First-principles data

Within AM05, InLiO [P4/mmm] is found to have a compression modulus of 73 GPa.